Formula	Space group	Case	Method	Remark	Result
regular Si-Si bond with added O near the interface of SiO₂ on Si₀.₅Ge₀.₅(001) strained to Si	-	within Si₀.₅Ge₀.₅, 1.6 Å from interface no. 1	HSE06	one site in one model; shallow levels aren't counted	stable charge across the gap of Si0.5Ge0.5 0.00 e
amorphous InGaZnO_x (In/Ga/Zn molar ratio 2/1/2)	-	O atom (bonded to 4 In; 3.89 Å from the defect) at interstitial H (charge +1; as a hydroxyl; nearest metals In at 2.6 Å, In at 2.7 Å, Ga at 2.7 Å, In at 2.8 Å and In at 3.0 Å)	LAK on r2SCAN geometries	such values missed their lab check; a learned potential made the glass	quadrupole coupling C_Q of ¹⁷O -2.57 MHz
Y:HfO₂ (polar Pca2_1, 12.5% cation substitution, dopants clustered on adjacent sites, compensating vacancies on 3.12% of O sites)	-	Hf₂₈Y₄O₆₂ cell at zero stress, coherent polarization reversal along the Pbcm pathway, O ions moving across the cation planes	HSE06 on r2SCAN+rVV10 geometries	not checked against measurements	switching barrier 203.9 meV per formula unit
bare Mo(110)	-	band of the bend of CH bonded to two C and Mo (the 3rd highest in wavenumber of 3 such; 2 modes per cell) at the reacting site after the step C5H5* → C5H4* + H* (earlier: Cp is adsorbed alone), 1.1 nm² cell	PBEsol	such values missed their lab check in r2SCAN+rVV10; the product may have lower forms	harmonic wavenumber (intensity-weighted mean) 766 cm-1
HfO2	-	recoiling Hf atom, monoclinic baddeleyite structure, axes a < b < c, β = 99°, bonded to 7 O, 192-atom cell at 0 K, kicked about 3° off [-100], 46° from pointing at a bonded neighbour, on a line that passes 0.9 Å from the O atom 3.4 Å ahead	r2SCAN molecular dynamics	-	greatest kinetic energy of any other atom (after a recoil of 11.9 eV) 1.8 eV; greatest kinetic energy of any other atom (after a recoil of 14.3 eV) 1.1 eV; greatest kinetic energy of any other atom (after a recoil of 17.2 eV) 1.6 eV; greatest kinetic energy of any other atom (after a recoil of 20.6 eV) 2.3 eV; greatest kinetic energy of any other atom (after a recoil of 24.8 eV) 3.1 eV; greatest kinetic energy of any other atom (after a recoil of 29.7 eV) 4.0 eV
amorphous InGaZnO_x (In/Ga/Zn molar ratio 1/4/1)	-	O atom (bonded to 1 In and 2 Ga at 1.81 to 2.08 Å), pristine, quenched model 6	HSE06 on r2SCAN geometries	such values missed their lab check; a learned potential made the glass	quadrupole coupling C_Q of ¹⁷O 4.70 MHz
C_N near the interface of pseudomorphic Al₀.₂₅Ga₀.₇₅N on GaN(0001)	-	3.6 Å into the Al0.25Ga0.75N from interface 1, the Ga face, (0001), of GaN against Al0.25Ga0.75N	r2SCAN	one site in one model; the same calculation in HSE06 missed its lab check	transition level above valence band of GaN (0/-1) 0.46 eV
β-Si₃N₄(0001) slab capped with 6.0 NH₂/nm² and 6.0 NH/nm²	-	etch step (*N)SiF3 + H(g) → *N• + SiHF3(g) (H• breaking the last Si-N back bond, from the Si side; once the site has reacted with 2 HF), in-plane cell area of 1.50 nm²	r2SCAN+rVV10	-	highest occupied level of the slab (before the step, relative to vacuum) -4.72 eV; lowest unoccupied level of the slab (before the step, relative to vacuum) -0.74 eV; highest occupied level of the slab (after the step, with any gaseous product gone, relative to vacuum) -4.35 eV; lowest unoccupied level of the slab (after the step, with any gaseous product gone, relative to vacuum) -3.46 eV
cleavage of adsorbed HCO into adsorbed CH and O on NiAl(100)	-	-	non-spin-polarized r2SCAN+rVV10//rev-vdW-DF2	the same calculation in rev-vdW-DF2 missed its lab check; these minima needn't be the lowest	forward barrier from the local minimum just before the transition state 0.458 eV; reverse barrier from the local minimum just after the transition state 1.510 eV
SiF₂* on Si-terminated HfSi(210) (cell axes b < c < a)	-	-	detailed balance with unit sticking on rev-vdW-DF2	this method missed its lab check on binding energies	log10 of the desorption rate constant in s⁻¹ (200 °C) -2.4; log10 of the desorption rate constant in s⁻¹ (300 °C) 0.9; log10 of the desorption rate constant in s⁻¹ (400 °C) 3.2
Si diffusion along the Σ11 (113)[11̄0] symmetric tilt grain boundary in fcc Cu	-	-	RPBE	the same calculation in r2SCAN missed its lab check	migration barrier of the pair of substitutional Si and a vacancy on Cu sites (along [1-10]) 0.39 eV; migration barrier of the pair of substitutional Si and a vacancy on Cu sites (along [33-2]) 0.70 eV; migration barrier of the Si interstitial or interstitialcy (along [1-10]) 0.90 eV; migration barrier of the Si interstitial or interstitialcy (along [33-2]) 1.12 eV
the gas-phase dissociative electron attachment e⁻ + YPhCl2 → YCl2 + Ph⁻	-	-	B2GP-PLYP-D3(BJ)//ωB97X-D3(BJ)	not checked against measurements	thermochemical threshold energy at 0 K 2.40 eV
conversion of surface-bound HCOOH to surface-bound CHOH and one O adatom on Ir(111) with acac preadsorbed at an areal density of 1.9 nm⁻²	-	1.61 nm² cell, acac: acetylacetonate	rev-vdW-DF2	this method missed its lab check on clean surfaces' barriers; any barrier to entering the layer is left out	energy of the transition state relative to the gas-phase reactant 0.16 eV
conversion of surface-bound (CH₃)₂NNH₂ to surface-bound CH₃N(CH₂)NH₂ and one H adatom on Rh(111) with acac preadsorbed at an areal density of 1.9 nm⁻²	-	1.57 nm² cell, acac: acetylacetonate	RPBE//rev-vdW-DF2	the barrier may be too high, as the path starts above the reactants' lowest state; any barrier to entering the layer is left out	energy of the transition state relative to the gas-phase reactant 0.85 eV
Ru(0001), with a full layer of H in fcc hollows	-	C atom (bonded to 3 F, and to Ru of the surface) of intact adsorbed CF3, coverage 0.99 per nm²	r2SCAN+rVV10	at best metastable, as a reacted form is lower	bond length C-F 1.35 Å; bond length C-Ru (to the surface) 2.14 Å; height above the adsorbate-free surface's top heavy atom 2.4 Å
diamond(001)-2×1, otherwise covered with H	-	reaction F* + H* → HF(g) (recombinative desorption) at the two atoms of one dimer (C-F and C-H), surface supercell of 1.01 nm²	transition-state theory on HSE06-D3(BJ)//r2SCAN+rVV10	r2SCAN+rVV10 missed its lab check on barriers	log10 of the rate constant of crossing the barrier in s⁻¹ (700 °C) -2.8; log10 of the rate constant of crossing the barrier in s⁻¹ (900 °C) 0.3; log10 of the rate constant of crossing the barrier in s⁻¹ (1100 °C) 2.5
chlorine-terminated Ge(001)-2×1 surface	-	reaction Ge2H6(g) + Cl* → GeH3* + GeH3Cl(g) (exchange with a surface group; the two bonds swap partners) at a surface Sn atom next to Ge, surface supercell of 2.56 nm²	RPBE//r2SCAN+rVV10	not checked against measurements; other bonds change too	reaction energy (from the separated reactants to the separated products) -0.22 eV; reaction energy (from the separated reactants to the adsorbed products, before desorption) 0.69 eV; desorption energy of the gaseous product -0.91 eV
restructured form of amorphous SiO₂ with F	-	one impact of a neutral 25 eV H atom, incidence along the surface normal, impact parameter 0.56 Å with respect to F at 1.4 Å depth and 0.92 Å with respect to Si at 2.3 Å depth, surface temperature 0 K, depth counted downward from the top host atom	r2SCAN molecular dynamics	one trajectory, not a mean; a learned potential made the glass	kinetic energy of the slab (at 6.2 fs) 1.30 eV; kinetic energy of the slab (at 7.2 fs) 1.38 eV; kinetic energy of the slab (at 19.7 fs) 2.72 eV; kinetic energy of the slab (at 26.8 fs) 3.39 eV; kinetic energy of the slab (at 33 fs) 4.07 eV; kinetic energy of the slab (at 50.6 fs) 5.18 eV
In-Zn-O in the amorphous phase (In:Zn at. ratio 1:3)	-	In atom (with a share of the trapped electrons; neighbours O at 2.12, 2.17, 2.27 and 2.31 Å; nearest metal Zn at 2.85 Å; 1.68 Å from the defect) at an O vacancy (charge 0; the missing O was bonded to 1 In and 3 Zn; nearest metals In at 1.7 Å, Zn at 1.8 Å, Zn at 2.1 Å, Zn at 2.5 Å and In at 3.3 Å)	HSE06 on r2SCAN geometries	such values missed their lab check, which had only other elements; a learned potential made the glass; it may ionize in a larger cell; the sign means little, as η is near 1	quadrupole coupling C_Q of ¹¹⁵In -247 MHz; field-gradient asymmetry η 0.90
protonolysis reaction SiF₃OH(g) + H₂O(g) → SiF₂(OH)₂(g) + HF(g)	-	-	CCSD(T)//ωB97X-D3(BJ)	the same calculation in ωB97M-V missed its lab check on activation energies	activation enthalpy at 298 K (from separated reactants, singlet path) 101.2 kJ/mol
bare GaAs(110)	-	surface As atom (bonded to 3 Ga, and to F of the adsorbate; 0.4 Å below the adsorbate-free surface's top heavy atom) beside reacted XeF2 (split into Xe (with no bond to the surface), F (on Ga) and F (on As)), coverage 0.74 per nm²	r2SCAN+rVV10	other products may be lower	shortest bond length As-Ga 2.45 Å; longest bond length As-Ga 2.55 Å; bond length As-F (to the adsorbate) 1.77 Å
4H-SiC	P63mc	P on C's site next to vanadium (V, which isn't a vacancy) on Si's site, 4H polytype, charge +2, C3v symmetry, atom: the defect's P, with 3 Si and 1 V as neighbours	r2SCAN	-	single-atom (Einstein) wavenumber (stiffest axis, with all other atoms held) 447 cm-1; single-atom (Einstein) wavenumber (middle axis, with all other atoms held) 445 cm-1; single-atom (Einstein) wavenumber (softest axis, with all other atoms held) 421 cm-1
amorphous InGaZnO_x (In/Ga/Zn molar ratio 2/1/3)	-	O atom (bonded to 1 In, 1 Ga and 1 Zn; 3.30 Å from the defect) at interstitial H (charge +1; as a hydroxyl; nearest metals In at 2.7 Å, In at 2.8 Å, Zn at 2.8 Å, Zn at 2.8 Å and Ga at 3.1 Å)	HSE06 on r2SCAN geometries	such values missed their lab check; a learned potential made the glass; includes a lasting rearrangement of the glass	quadrupole coupling C_Q of ¹⁷O 5.22 MHz
TaSi2	P6222	interstitial Os	r2SCAN	-	Bader charge of Os -3.12 e; magnetic moment of Os 0 μB; relaxation volume 23.5 Å³; shortest Os-Si distance 2.22 Å; shortest Os-Ta distance 2.73 Å